DFT results

1. (11$\bar{2}$0) trigonal PbSiGe$_2$ surface [No. 156], d$_{slab}$ = 6.3 Å: PBEsol density of states at the Fermi level 0.520 states/eV per atom